First-principles data

At the PBE+D3(BJ) level, monoclinic AgGaSSe (space group Pm, #6) (-2.25% biaxial strain in the (010) plane) shows a b of 3.867 Å, a c-axis length of 10.17 Å, a D_calc of 6.487 g cm⁻³, an average nearest-neighbor distance of 2.499 Å, a smallest first-neighbour distance of silver of 2.472 Å and a perpendicular strain ε⊥ along the (010) normal of 2.146 %.